GFN1-xTB (tight binding) run on WZ indium phosphide finished: single-crystal elastic constant C44 = 20.35 GPa, Poisson's ratio (Voigt–Reuss–Hill average) = 0.333, empirical-model Hv = 3.832 GPa, longitudinal wave speed c_L in a polycrystal = 4.733 km/s, speed of sound (shear waves, polycrystal) = 2.366 km/s, Debye temperature Θ_D from the average sound velocity = 264.4 K; vs experiment: InP (F-43m): Poisson's ratio = 0.36, microindentation hardness = 4.1 GPa, longitudinal speed of sound = 5.13 km/s; InP (zincblende, F-43m): transverse speed of sound = 3.1 km/s (300 K), Debye temperature = 321 K (0 K)
PET-OMat-S (machine-learned potential) run on Ag5PS4I2 [Amm2, #38], +2% biaxial strain parallel to (001) finished: volume per atom = 25.1 Å3/atom
DFT (PBE) run on NaBaSnBiO6 [F-43m] (remark: doubtful) finished: DOS within ~0.2 eV of E_F = 0.171 states/eV per atom
SevenNet-l3i5 (machine-learned potential) run on ordered Mg0.75Hg0.25F2 [C2/m, #12] finished: E_form = -3.01 eV per atom
PET-OMat-S (machine-learned potential) run on Cr5VC4 [P-3m1, #164] finished: lowest optical phonon frequency at Γ (imaginary shown as negative) = -90.80 cm^-1
LDA (VWN) run on MgZnNBr [R3m, #160], under 0.5 GPa finished: computed band gap = 1.23 eV
DFT (PBEsol) run on TiGaAl [I41md, #109] finished: volume per atom = 15.3 Å3/atom
PBE+D3 run on Hg2ZnTe3 [C2, #5] finished: m_e* = 0.24 m_e
DFT (PBEsol) run on BaWSb2 [I4/mmm, #139], using the BaCrSb2 cell parameters finished: average nearest-neighbor distance = 3.014 Å, average W-site bond length (8 nearest neighbors) = 2.913 Å
DFT (PBE) run on TiMo3N2 [Imm2, #44], +1% biaxial strain parallel to (001) finished: d_max from Mo to its first coordination shell = 2.160 Å, lattice strain perpendicular to the (001) planes = -0.755 %
PBE+D3(BJ) run on NbPBr [P-6m2, #187] finished: volume per atom = 19.7 Å3/atom
PBE+D3(BJ) run on BiSb5Te9 [Cm], -2.4% biaxial strain in the (001) plane finished: a-axis length = 21.77 Å, cell length b = 4.187 Å, c = 11.32 Å, crystallographic density D_x = 6.994 g/cm3, average nearest-neighbor distance = 3.014 Å, min. Te–1NN distance = 2.969 Å
DFT (PBEsol) run on Ca2FeMoO6 [P21/c, #14], (010)-plane biaxial strain: +3%, cell clamped out of plane (remark: doubtful) finished: strain energy E_s = 23.59 meV per atom, mean in-plane stress σ_∥ (positive = tensile) = 11.40 GPa
DFT (PBEsol) run on CrVBi2 [P-3m1] finished: volume per atom = 21.7 Å3/atom
PBE+D3(BJ) run on WMo3S6Se2 [Cm, #8], under 3 GPa finished: volume per atom = 17.1 Å3/atom
DFT (PBE) run on ordered Ga0.5In0.5N [P4/nmm, #129] finished: crystallographic density D_x = 7.649 g/cm3, average nearest-neighbor distance = 2.114 Å, a-axis length = 3.213 Å, c = 8.942 Å, average Ga-site bond length (6 nearest neighbors) = 2.214 Å
DFT (PBE) run on MnCoNi6 [P4/mmm, #123], under +3% shear between [100] and [001] finished: magnetic moment = 1.14 μB/atom
PET-OMAD-S (machine-learned potential) run on Ga2PAs [P-4m2] finished: volume per atom = 21.4 Å3/atom
DFT (PBEsol) run on Sc3InGa2N6 [Cm, #8], -0.75% biaxial strain parallel to (001) finished: m_e* = 0.45 m_e
RPBE run on MnAg [Pm-3m, #221] (remark: not the ground state) finished: E_form = 0.22 eV per atom
GFN1-xTB (tight binding) run on Ag3ClBr2 [P-3m1, #164] finished: single-crystal elastic constant C33 = 57.87 GPa, single-crystal elastic constant C44 = 17.65 GPa
DFT (PBE) run on TlInSSe [P4/mmm, #123] finished: E_form = -0.32 eV per atom
PET-MAD-S 1.6 (machine-learned potential) run on Pb4Ge5C [R3m] (remark: without LO-TO splitting) finished: highest-frequency Γ mode without LO–TO splitting = 601 cm^-1
SevenNet-0 (machine-learned potential) run on Ag2In4Sn [I4mm], +2.4% biaxial strain in the (100) plane finished: strain energy E_s = 0.878 meV per atom, mean in-plane stress σ_∥ (positive = tensile) = 0.320 GPa